Computed values

Calculations on V3Fe2C2 (I4/mmm) with r2SCAN yield a bulk modulus of 210 GPa.
Calculations on MgMn3Al2Ge2 (P-4m2) with r2SCAN yield a bulk modulus of 71 GPa.
With r2SCAN, we obtain for Zr3Co2Pd2Sn3 (I-4m2) a bulk modulus of 134 GPa.
With r2SCAN+U, we obtain for Mo2OF4 (Cc) a bulk modulus of 76 GPa.